Fe2VAl in I4/mmm was studied in r²SCAN, where its calculated band gap equals 0.18 eV.

tetragonal NaSr₄SiS₄ in #111 was studied in r²SCAN, where its volume equals 27.0 Å³ per atom.